| Crystal | Case | Method | Remark | Net Nb growth per cycle (100 °C) [atoms/nm²] | Net Si growth per cycle (100 °C) [atoms/nm²] | Net Nb growth per cycle (200 °C) [atoms/nm²] | Net Si growth per cycle (200 °C) [atoms/nm²] | Net Nb growth per cycle (300 °C) [atoms/nm²] | Net Si growth per cycle (300 °C) [atoms/nm²] |
|---|---|---|---|---|---|---|---|---|---|
| thermal ALD of NbSi2 on Si-terminated NbSi2(10-12) from Nb(N(CH3)2)5, then SiH4, then H2 | doses: 10 Pa for 2 s then 100 Pa for 10 s then 100 Pa for 10 s, with 5 s purges | a mean-field microkinetic model on RPBE//rev-vdW-DF2 (worse than guessing on published processes) | this model missed its lab check; growth from the precursor alone may be false; the model has no sink for the precursor's carbon, so any that stays limits growth; saturation is unsure, as dense layers rebuild the surface; no growth of NbSi2; that may be false, as this functional puts deposition too far uphill | 0.00 | 0.00 | 0.00 | 0.00 | 0.00 | 0.00 |